Computed values

Zr2Ni3Si4 (Cmce) | r2SCAN | elongation of the equilibrium crystal habit: 1.04 | degree of flatness of the equilibrium particle shape: 1.06 | percentage of total facet area from the dominant form in the equilibrium morphology: 29.4 % | weighted surface energy of the Wulff shape: 1.95 J m⁻² | formation energy of a 5 nm nanoparticle: -0.601 eV/atom | equilibrium morphology sphericity: 0.96